formula & symmetry & theory & result \\
\hline
monoclinic ScAl$_3$O$_6$ & No. 8 & GGA-PBEsol & volumetric mass density 3.665 g/cm^3; average nearest-neighbor distance 1.896 Å; a-axis length 12.00 Å; b-axis length 3.091 Å; lattice parameter c 5.492 Å; β (conventional cell) 99.21 degrees \\
orthorhombic SnHfSe$_4$ & No. 65 & GGA-PBE & V/N 27.5 Å³/atom \\